DFT results

Within r2SCAN+rVV10, the band of the symmetric Si-C stretch of CH3 bonded to Si (mixed with the rock of CH3 bonded to Si; motion of the slab's own bonds; one mode per cell) on amorphous SiO2 with 4.1 Si-CH3 per nm² (1.5 nm² per periodic cell) (remark: one small patch, and a learned potential made the glass; less sure, as it couples to atoms that were held) is found to have a share of the assigned vibration in the band of 56 %. Within HSE06-D3(BJ)//r2SCAN+rVV10 with a CCSD(T) cluster correction, the etch step (*Ge)SiHF2 + HCl(g) → *GeH + SiHClF2(g) (HCl breaking the last Si-Ge back bond) on Ge(111):H (1 H per top Ge) (A_cell = 1.25 nm²) (remark: r2SCAN+rVV10 missed its lab check on barriers) is found to have an intrinsic activation barrier (referenced to the adsorbed reactants) of 1.65 eV, a saddle-point energy relative to the separated-reactant asymptote of 1.45 eV and a transition-state energy relative to the adsorbed products of 2.34 eV. Within r2SCAN+rVV10, the reaction Hf(NMe2)4 → C8H23HfN4* + H* (by C-H scission; Hf(NMe2)4 = tetrakis(dimethylamido)hafnium) at a full inhibitor layer of aniline (bound by aniline → C6H6N* + ½ H2; 2.0 per nm²) on clean W(110) surface (in-plane cell area 1.48 nm²) (remark: not checked against measurements) is found to have a ΔE‡ relative to the separated reactants of -0.48 eV, a transition-state energy difference between the inhibited and uninhibited surfaces (inhibited − uninhibited, each at its best site) of 3.14 eV and a ΔE_rxn (separated reactants → adsorbed products) of -1.46 eV. Within LC-ωPBE-D3(BJ)/SMD//B3LYP-D4, Ge-H bond breaking on germanium with H2O as the attacking species (Ge(GeH3)2F-H cluster, aq.) (associative pathway in pure water, 3 extra explicit H2O) (remark: this method missed its lab check; the change with temperature is unreliable; ωB97M-V's barriers for Ge and SiGe are far above those from measured etch rates) is found to have a log10 of the pseudo-first-order Eyring rate constant per bond in s⁻¹ at 80 °C in pure water of -9.1 and a log10 of the pseudo-first-order Eyring rate constant per bond in s⁻¹ at 160 °C in pure water of -6.6. Within r2SCAN on r2SCAN+rVV10 geometries, the adsorbed product of the step WCl4* → WCl3* + Cl* (earlier: WCl5 dissociates at its bond to Cl) on clean Ru(0001) surface (at a coverage of 0.99/nm²) (remark: the product may have lower forms) is found to have a work function after adsorption of 5.24 eV. The Ga_Si–B_Si complex in diamond cubic silicon (charge -1, spin 1/2, about C3v symmetry, nucleus: Si with 3 Si at 2.34 to 2.37 Å and 1 Ga at 2.43 Å, 3.96 Å from the atom with the most spin, mean of 3 alike) was studied in HSE06 (remark: probably depends on the cell's size; the isotropic part lacks core polarization), where its ²⁹Si Fermi contact term equals -2.15 MHz and its ²⁹Si anisotropic HFCC A_aniso (A∥ = A_iso + 2A_aniso) equals -2.87 MHz. thermal (plasma-free) ALD of Mo on Mo(110), MoOCl4 + CO chemistry (doses: 10 Pa for 2 s then 100 Pa for 10 s, with 5 s purges) was studied in a mean-field microkinetic model on optB88-vdW//rev-vdW-DF2 (worse than guessing on published processes) (remark: this model missed its lab check; saturation is unsure, as dense layers rebuild the surface; no growth of Mo, with solid MoO2 favoured; that may be false, as this functional puts deposition too far uphill), where its net number of Mo atoms deposited per unit area per cycle at 200 °C equals 0.00 atoms/nm², its net number of Mo atoms deposited per unit area per cycle at 300 °C equals 0.00 atoms/nm² and its net number of Mo atoms deposited per unit area per cycle at 400 °C equals 0.00 atoms/nm². The V_N–O_N complex in delta-titanium mononitride (lowest-energy structure on the migration pathway) was studied in RPBE (remark: a rival form or path lies close; not checked against measurements), where its relaxation volume equals 0.8 Å³.